DFT results

CH3CH(CH3)NCHCNC(CH3)CH3* on Ni(111) by optB88-vdW//rev-vdW-DF2 (remark: the same calculation in rev-vdW-DF2 missed its lab check) => formation energy taking CH4(g), NH3(g) and H2(g) as reference states 6.21 eV
CH3NCN* on Si-terminated CoSi2(111) by r2SCAN+rVV10//rev-vdW-DF2 (remark: the same calculation in rev-vdW-DF2 missed its lab check) => formation energy taking CH4(g), NH3(g) and H2(g) as reference states 3.41 eV